First-principles data

r2SCAN-D4/SMD//B3LYP-D4 gives hydrolytic Si–N scission mediated by aqueous H<sub>3</sub>PO<sub>4</sub> in a Si(NH<sub>2</sub>)(OH)<sub>2</sub>-N(SiH<sub>3</sub>)<sub>2</sub> cluster representing silicon nitride (associative pathway, 3 additional explicit waters, etchant concentration 1 mol/L) (remark: this method missed its lab check; in ωB97M-V/SMD it lies below a neighboring minimum, so is no barrier from that side) a relative Gibbs energy of TS2 (hydrogen transfer, 25 °C, separated reactants as zero) of -6.0 kJ/mol.